DFT results

compound, functional, form. energy w.r.t. the atom in c-Si [eV], migration barrier [eV]
"Si migration along O-Si⁴⁺-O at the Si(111)/SiO2 interface under -1.0% strain (model A, around site 28, Si-O-Si angles 148° and 127°)", PET-MAD (a learned potential), 2.99, 2.12